Simulation summary

| Formula | Case | Functional | Remark | Result |
|---|---|---|---|---|
| InAlP2 (P-4m2) with Zn on 3.12% of the Al sites (3.4×10²⁰ cm⁻³) | ordered alloy, periodic array of neutral dopants, at the undoped r2SCAN lattice, no spin-orbit coupling | LAK on r2SCAN geometries | the same calculation in HSE06 missed its lab check | calculated band-gap change ΔE_g for jellium hole doping of the pure host to the same carrier concentration 0.013 eV; optical effective mass m*_opt of the dopant-free host with as many holes and a uniform neutralizing background 0.637 m_e; unscreened plasma frequency ħω_p (undoped host, same hole density, compensating jellium) 0.858 eV |
| InAlP2 (P-4m2) with Si on 6.25% of the In sites (6.8×10²⁰ cm⁻³) | ordered alloy, periodic array of neutral dopants, at the undoped r2SCAN lattice, no spin-orbit coupling | r²SCAN | the same calculation in HSE06 missed its lab check | calculated energy gap change of the dopant-free host with an equal number of excess electrons in a homogeneous neutralizing background -0.010 eV |